Calculated properties

BaMg₄Si₃(001) slab (P4/mmm), terminated by a half layer of Ba, with Si beneath by r²SCAN => vacuum work function 2.8 eV
AgPtF6 (P-1), (01-1) surface, ending in F over F and 2 F by r²SCAN => directionally averaged tensile surface stress 0.6 N/m
sulvanite-type Cu₃TaS₄(100) slab, terminated by a half layer of Cu, with 2 S beneath by r²SCAN => E_surf 0.5 J/m2
BaAgScTe₃(10-1) slab (P2₁/m), Ba-terminated, with Te beneath by r2SCAN+rVV10 => directionally averaged tensile surface stress -0.3 N/m
YIn3S6 (P21/m), In on S's site, site 2e at 0.1 0.25 0.45 by r2SCAN with HSE06 band edges (remark: further charges may be stable; From another starting structure this defect rearranged the whole cell, so a lower form exists, its energies are upper limits, and its levels may be wrong) => PL FWHM (300 K, hole capture, initial charge +2) 0.38 eV
rhombohedral BaTiO₃(11-20) slab, terminated by a half layer of O, with BaTiO beneath, from the bulk band edges by r²SCAN => ionization potential (IP) 6.2 eV
bixbyite In₂O₃ (Ia-3), F–vacancy defect pair (Fᵢ–V_In) by PBE0 (remark: v_In–F_i(0) can rearrange into a lower defect; the host may rearrange around v_In–F_i(0); v_In–F_i can rearrange into a lower defect; F_i can rearrange into a lower defect) => E_bind (V_In (q = 0) + Fᵢ (q = 0) → (V_In–Fᵢ) (q = 0), energy cost of separating the pair) 1.14 eV
Sr₂CoScAsO₃ (P4/nmm) by r²SCAN => cell volume per atom 16 Å³ per atom